When ZrScAg3Hg3 (space group Pm) is calculated with r2SCAN+D3(BJ), the computed energy band gap is 0.00 eV. We ran PBEsol on the (11-20) facet of R8 Ge (space group R-3) (17.3 Å thick hydrogen-passivated film) and found that its z_max − z_min of the non-H nuclei in the slab is 16.70 Å and its d_min (non-H atoms only) is 2.408 Å. When the (010) facet of TiVSi4 (space group Amm2) (t_film = 3.5 Å) is calculated with optB88-vdW, the electronic density of states near the Fermi level (within about 0.2 eV) is 1.148 states/eV per atom. When a neutral C vacancy (next to 2 Ta and 4 Zr) in ZrTaC2 (space group P4/mmm) (32-atom cell) is calculated with PBE, the avg. 1NN radial relaxation around the defect (+ outward, − inward) is 0.080 Å and the greatest distance moved by any host atom is 0.151 Å. When a sheet of 3R-WS2 (space group R3m) (2 layers) is calculated with r2SCAN+rVV10 (remark: doubtful), the electron affinity (EA) is 3.89 eV. We ran HSE06 on a neutral Fe vacancy in FeBr3 (space group R-3) (32-atom supercell at -2.4% (0001) epitaxial strain) and found that its computed largest energy gap near the Fermi level is 1.397 eV and its computed E_gap (HOMO-LUMO) is 0.537 eV. We ran PBE on a (110)-oriented film of Ni2AuSn (ca. 9 Å thick, outermost tin exchanged for bismuth) and found that its electronic density of states near the Fermi level (within about 0.2 eV) is 0.622 states/eV per atom. We ran r2SCAN on the (0001) facet of hexagonal VSi2 (t_film = 10.6 Å) and found that its total magnetic moment per atom is 0.26 μB per atom. We ran PBE+D3(BJ) on Zn2PI (space group R3m) and found that its electron band mass is 0.16 m0. When an Al-on-Sn substitution in malayaite (CaSnSiO5) (sublattice concentration 1/4) is calculated with PBE, the cell length a is 6.724 Å, the b is 8.924 Å, the unit-cell edge length c is 7.221 Å, the average of the 6 shortest interatomic distances from the doping site is 1.932 Å and the relative change in volume per atom is -2.532 %. We ran EAM (force field) on CoNi2Cu2 (space group I4/mmm) and found that its bulk modulus is 154 GPa. When a 2D sheet of Ge2SSe (space group P2_1/m) (4-layer slab) is calculated with LDA, the electron affinity (EA) is 3.84 eV.